DFT (r2SCAN) predicts that a neutral Ga-site vacancy (11-fold site) in Rh₃Ga₄ (R3̄m) (supercell of 28 atoms) has a mean density of states in a window of roughly ±0.4 eV centred on E_F of 0.427 states/eV per atom.
hybrid DFT (HSE06) predicts that PdAg₃ (Pmmn) has a mean density of states in a window of roughly ±0.4 eV centred on E_F of 0.214 states/eV per atom.